Simulation summary

## hydroxylated α-cristobalite SiO2(101) with 4.9 single silanols per nm², reaction O-InMe2* + H2O + H2O → O-InMe(OH)* + CH4 + H2O (co-reactant's ligand exchange; following O-H* + InMe3 → O-InMe2* + CH4; the grafted In is bonded to one O and one OH of the surface), 1.63 nm² cell
RPBE//r2SCAN+rVV10 results
remark: not checked against measurements
co-adsorption energy of both molecules before reaction (negative if bound): -0.60 eV
reaction energy (from the separated reactants to the separated products): -0.87 eV
reaction energy (from the separated reactants to the separated products, at the best site found): -0.98 eV
reaction energy (from the separated reactants to the adsorbed products, before desorption): -1.31 eV
desorption energy of both gaseous products: 0.43 eV